Simulation summary

Cu_Ga-H complex near the a-Al₂O₃/a-InGaZnO₄ interface (1.9 Å into the a-InGaZnO₄ from interface 1) was studied in HSE06 (remark: one site in one model), where its total spin moment in charge state -1 equals 0.00 μ_B.
Within RPBE, the Al adatom on La-terminated C15 Al2La(100) (ideal cut, lowest-energy termination) (remark: the same calculation in r2SCAN missed its lab check on pure metals' adatoms; uses lower magnetic states in which it wasn't relaxed; this ideal face wouldn't be stable in equilibrium) is found to have an activation barrier for surface hopping along the slower of two axes at right angles of 0.93 eV and an energy barrier to surface migration in the faster of two mutually perpendicular directions of 0.59 eV.